DFT results

Formula & Method & Remark & Nearest-neighbor distance from adsorbate Ir to surface Ir [angstrom] & Shortest F-Ir distance (adsorbate F, surface Ir) [angstrom] & Shortest P-Ir distance (adsorbate P, surface Ir) [angstrom] & Longest iridium-phosphorus bond length in the adsorbate [angstrom] & Longest fluorine-phosphorus bond length in the adsorbate [angstrom] \\
\hline
Ir(PF3)4_ads on iridium (111) & rev-vdW-DF2 & some starts fell apart, so it may be short-lived & 2.77 & 2.30 & 2.31 & 2.36 & 1.71 \\